Compound, Symmetry, Method, Result
ZnNi2O4, Cm, r²SCAN+U, "electrons per atom (filled shells, Zn 3d) 9.9; band centre from the valence band top (filled shells, Zn 3d) -5.10 eV; electrons per atom (filled shells, Ni 3d) 8.1; band centre from the valence band top (filled shells, Ni 3d) -3.82 eV; electrons per atom (filled shells, O 2p) 5.1; band centre from the valence band top (filled shells, O 2p) -3.88 eV"
C12H19CuN5O2S, No. 2, r²SCAN+rVV10, "electrons per atom (filled shells, N 2p) 3.3; band centre from the valence band top (filled shells, N 2p) -5.16 eV; electrons per atom (filled shells, H 1s) 0.6; band centre from the valence band top (filled shells, H 1s) -5.94 eV; electrons per atom (filled shells, S 3p) 4.4; band centre from the valence band top (filled shells, S 3p) -2.84 eV"
La2Rh2Zn15, R-3m, r2SCAN, "electrons per atom (filled shells, Zn 3d) 10; band centre from the Fermi level (filled shells, Zn 3d) -7.57 eV"
Ta-Cr-In compound Ta3Cr8In, No. 156, r2SCAN, "electrons per atom (filled shells, In 5p) 2.4; band centre from the Fermi level (filled shells, In 5p) -3.44 eV"